{"compound": "rhombohedral GaGeSe", "space_group": "R-3m", "method": "r2SCANh", "calculated band gap [eV]": 1.24}
{"compound": "Y3Te4", "space_group": "C2/m", "method": "r2SCAN+rVV10", "formation energy [eV per atom]": -1.68}
{"compound": "tetragonal VEu2O4", "space_group": "I4/mmm", "method": "DFT (r2SCAN)", "remark": "the magnetic order is undecided", "magnetic moment [μB per atom]": 0.00}
{"compound": "rhombohedral Mn2Fe3WP6O24", "space_group": "R3", "method": "r2SCAN+U", "magnetic moment [μB per atom]": 0.11}
{"compound": "CsY3O5", "space_group": "Pnma", "system": "(101) surface", "method": "r2SCAN+rVV10", "surface energy [J/m²]": 0.77}
{"compound": "Rb3PbF6", "space_group": "P21/c", "method": "hybrid DFT (HSE06)", "calculated least direct gap [eV]": 1.44}
{"compound": "tetragonal Ac4PbTe3", "space_group": "I4/mmm", "method": "r2SCAN+rVV10", "bulk modulus [GPa]": 53}
{"compound": "L12 Cu3Pd", "experiment": "Cu3Pd (Fm-3m): band gap = 0 eV (a metal, no gap)", "method": "r2SCAN+rVV10", "calculated band gap [eV]": 0.00}
{"compound": "Sr3EuO4", "space_group": "Cmmm", "system": "U: 5, valence: 2", "method": "r2SCAN+U, with Eu²⁺ and U = 5 eV", "position of the highest filled 4f level by r2SCAN+U [eV]": 2.1, "position of the lowest empty 4f level by r2SCAN+U [eV]": 12.70}
{"compound": "hexagonal Sc4ZnN3", "space_group": "P63/mmc", "method": "DFT (r2SCAN)", "shear modulus [GPa]": 75, "Young's modulus [GPa]": 191}
{"compound": "triclinic PdBi24Te23Se24", "space_group": "P1", "method": "r2SCAN+rVV10", "volume [Å³ per atom]": 32.3}
{"compound": "orthorhombic In2CsBr3", "space_group": "Pmc21", "method": "hybrid DFT (HSE06)", "calculated band gap [eV]": 1.94}
{"compound": "tetragonal CdMgGe2As4(100) surface", "space_group": "I-4", "method": "RPBE", "remark": "relaxed again to a volume 8% larger than its try's", "adsorption energy of CO by RPBE [eV]": -0.22}
{"compound": "triclinic Al8Ag7NaO16", "space_group": "P1", "method": "r2SCANh", "formation energy [eV per atom]": -2.21}
{"compound": "tetragonal WRh2O6", "space_group": "P42/mnm", "system": "He(i) defect", "method": "DFT (r2SCAN)", "change of the cell's net moment with one He atom added [μB]": 0.00}
{"compound": "SrNbO4", "space_group": "P-1", "method": "hybrid DFT (HSE06)", "calculated least direct gap [eV]": 4.68}